Within sX-LDA, BeHgS₂ (Pmn2₁, orthorhombic) is found to have a theoretical band gap of 1.73 eV.
Experimentally, undoped TaNO (P21/c) has a band gap of 2.5 eV. Within optB88-vdW, the Hf_Ta defect in beta-TaNO (1-in-8 replacement) is found to have a theoretical largest gap near E_F of 1.989 eV and a theoretical HOMO-LUMO energy gap ΔE_HL of 0.000 eV.
Within DFT-HSE06, the Br_I defect (site 1 of 2) in NaTl₂BiI₆ (R3, rhombohedral) (1-in-18 replacement) is found to have a theoretical largest gap near E_F of 3.095 eV and a theoretical HOMO-LUMO energy gap ΔE_HL of 3.095 eV.
Within MS1, the (100) facet of Mg₂IrSi₂ (P4/mbm, tetragonal) (9.3 Å thick) (remark: doubtful: it includes the strain energy of another functional's geometry) is found to have a surface energy of 1.66 J/m^2.
The Ba_Sr defect in SrCa₃O₄ (Pm3̄m, cubic) (1-in-8 replacement) was studied in rMS-RPBEl, where its theoretical largest gap near E_F equals 3.358 eV and its theoretical HOMO-LUMO energy gap ΔE_HL equals 3.358 eV.
The (110) facet of ScNiSn (F4̄3m, cubic) (6.5 Å thick) was studied in DFT-PBEsol, where its density of states N(E) averaged over approximately E_F ± 0.2 eV equals 0.979 states/eV per atom.
Within DFT-r2SCAN, the N_O defect (next to 6 Sr) in Sr₃CaO₄ (Pm3̄m, cubic) (1-in-16 replacement) is found to have a net magnetic moment of the simulation cell (spin only) of 1 Bohr magnetons.
Within HSE06+D3, the Sr_In defect (site 2 of 2) in epsilon-InSe (1-in-16 replacement) is found to have a cell parameter a of 4.070 angstrom, a c-axis lattice parameter of 17.24 angstrom, an average nearest-neighbor distance at the 4-coordinate dopant site of 2.987 angstrom and a ΔV_atom/V_atom of 2.700 %.
Within SCAN, SrMgGe (Pnma) (remark: doubtful: it includes the strain energy of another functional's geometry) is found to have a formation energy per atom of -0.60 eV per atom.
The (010) facet of Ga₃PAs₂ (Cmc2₁, orthorhombic) (10.2 Å thick) was studied in r2SCAN+SOC, where its theoretical direct band gap equals 1.472 eV.
BaIr₂Sn₂ (P4/nmm, tetragonal) was studied in DFT-r2SCAN, where its formation energy per atom equals -0.48 eV per atom.
Within DFT-PBEsol, the (112̄0) facet of KLiRhF₆ (P312, trigonal) (7.8 Å thick) is found to have a total magnetic moment per atom of 0.11 μB/atom.
Within DFT-r2SCAN, the In_Bi× defect (next to 8 Bi and 4 Ca) in Ca₂InBi₅ (I4/mmm, tetragonal) (32-atom cell, μ_i = μ_i(pure element)) (remark: doubtful) is found to have a formation energy of -0.23 eV.
A (11-20) film of Ge4C (about 7 Å thick ({110} on the underlying cubic axes), with Sn for the outermost Ge) was studied in DFT-HSE06 (remark: doubtful), where its density of states N(E) averaged over approximately E_F ± 0.2 eV equals 0.244 states/eV per atom.
Within DFT (LDA), the Mn_Sc defect (site 2 of 3) in Sc₃InN₄ (Pmmn, orthorhombic) (1-in-12 replacement) (remark: doubtful: the moment doesn't fit the electron count, so bands are partly filled on this k-mesh) is found to have a net magnetic moment of the simulation cell (spin only) of 3.742 Bohr magnetons and a largest on-site spin moment of 3.714 Bohr magnetons.
Within DFT-HSE06, a (100)-oriented film of Fe₂Pt₂Ni₅ (approximately 12 Å thick, indexed in the unit cell of the ordered structure) is found to have a total magnetic moment per atom of 1.27 μB/atom.